DFT results

mBEEF predicts that IrRh [P-6m2] has a N(E) within ~0.2 eV of E$_F$ of 1.303 states/eV per atom, a mean Fermi velocity ⟨v$_F$⟩ of 4.548 10⁵ m/s, a direction-averaged ω$_p$ of 8.468 eV, an intraband plasma energy for polarisation parallel to the basal plane of 8.111 eV, an intraband plasma frequency ω$_p$ (E ∥ c) of 9.140 eV and a direction-averaged ρλ of 4.009 10⁻¹⁶ Ω m². r²SCAN+rVV10 gives F1 Mn1 Te1 [P3m1] (on the lattice of MnSeF) a lowest zone-centre optic mode frequency (negative when imaginary) of 118.9 cm^-1.